compound  symmetry  theory  result
Bi₃SnPt₄Sr₂  P-4m2, No. 115  r2SCAN+rVV10  hyperbolic window width 0.00 eV; average imaginary part of the interband relative permittivity (800–2500 nm) 30
RhMgSr  Pnma, No. 62  r²SCAN  11 component of the elastic stiffness tensor in Voigt notation 91.5 GPa; 12 component of the elastic stiffness tensor in Voigt notation 34.2 GPa; 13 component of the elastic stiffness tensor in Voigt notation 30.9 GPa; 22 component of the elastic stiffness tensor in Voigt notation 80.0 GPa; 23 component of the elastic stiffness tensor in Voigt notation 45.4 GPa; 33 component of the elastic stiffness tensor in Voigt notation 71.4 GPa
Zn₁₂Pt₇Ba₂  P-6, No. 174  r²SCAN  electronic density of states at the Fermi level N(EF) 0.33 per eV per atom
RuTiSr₄O₈  Cmmm, No. 65  r²SCAN  modulus of rigidity (G) 67.2 GPa; Young modulus 173 GPa; ν 0.28; D_calc 5.42 g/cc; inverse volume compressibility 133 GPa; A^U 0.29